Calculated properties

orthorhombic perovskite BTO, uniaxial [100] strain of +1.5%
functional: PBE
first-shell Ti bond distance (max.): 2.221 Å
average Poisson strain: -0.658 %